Simulation summary

When an In atom (bonded to 5 O at 2.11 to 2.28 Å) in amorphous indium-zinc oxide (5:1 In:Zn) (quenched sample no. 3, free of defects) is calculated with r2SCAN with semicore states (remark: such values missed their lab check, which had only other elements; a learned potential made the glass), the ¹¹⁵In quadrupole coupling C_Q (eQV_zz/h) is 330 MHz.